r2SCAN+rVV10 run on Zr2RhTe4 (space group C2/m) finished: nearest neighbours (Rh–Te) = 2.72 Å, nearest neighbours (Zr–Te) = 2.88 Å
DFT-r2SCAN run on Mn3NbHf2 (space group Amm2) finished: nearest neighbours (Mn–Mn) = 2.53 Å, nearest neighbours (Nb–Mn) = 2.56 Å, nearest neighbours (Hf–Mn) = 2.98 Å
DFT-r2SCAN run on NbLaCa2O6 (space group Pc) finished: nearest neighbours (Nb–O) = 1.98 Å, nearest neighbours (Ca–O) = 2.27 Å, nearest neighbours (La–O) = 2.36 Å
r2SCAN+U run on TiMnO4 (space group Cccm) finished: nearest neighbours (Mn–O) = 1.90 Å, nearest neighbours (Ti–O) = 1.96 Å
r2SCAN+U run on Nb2Ce5O12 (space group C2/m) finished: nearest neighbours (Nb–O) = 1.96 Å, nearest neighbours (Ce–O) = 2.41 Å
DFT-r2SCAN run on Mo2TaSi6 (space group C222) finished: nearest neighbours (Si–Si) = 2.53 Å, nearest neighbours (Mo–Si) = 2.55 Å, nearest neighbours (Ta–Si) = 2.59 Å
DFT-r2SCAN run on Ga6Ir5Co (space group Cmmm) finished: nearest neighbours (Co–Ga) = 2.55 Å, nearest neighbours (Ir–Ga) = 2.57 Å
DFT-r2SCAN run on CuPt2Ni8 (space group C2/m) finished: nearest neighbours (Ni–Ni) = 2.42 Å, nearest neighbours (Ni–Cu) = 2.46 Å, nearest neighbours (Ni–Pt) = 2.50 Å
r2SCAN+rVV10 run on Cs2BaNp2S7 (space group I4/mmm) finished: nearest neighbours (Np–S) = 2.44 Å, nearest neighbours (Ba–S) = 3.49 Å, nearest neighbours (Cs–S) = 3.55 Å
DFT-r2SCAN run on InRhMg2 (space group P63/mmc) finished: nearest neighbours (Rh–In) = 2.67 Å, nearest neighbours (Mg–Rh) = 2.72 Å
DFT-r2SCAN run on Gd(SH)S (space group P21/m) finished: nearest neighbours (H–S) = 1.34 Å, nearest neighbours (Gd–S) = 2.75 Å
DFT-r2SCAN run on IrNi2Co2 (space group C2/m) finished: nearest neighbours (Co–Co) = 2.45 Å, nearest neighbours (Ni–Ni) = 2.50 Å, nearest neighbours (Co–Ir) = 2.52 Å